4H-Ge (initial symmetry P63/mmc) was studied in WC (remark: doubtful: it includes the strain energy of another functional's geometry), where its relative energy ΔE vs. the lonsdaleite-type polymorph equals -7.58 meV/atom.